With r2SCAN+rVV10, we obtain for the band of the wag of CH2 bonded to C and Si (mixed with the rock of CH3 bonded to C; one mode per cell) at the reacting site after the step O-H* + Si(nPr)(OMe)3 → O-Si(nPr)(OMe)2* + MeOH on amorphous SiO2 with 4.1 OH/nm² (simulation cell of 1.5 nm²) (remark: one small patch, and a learned potential made the glass; the product may have lower forms) a share of the named motion in the band of 56 %.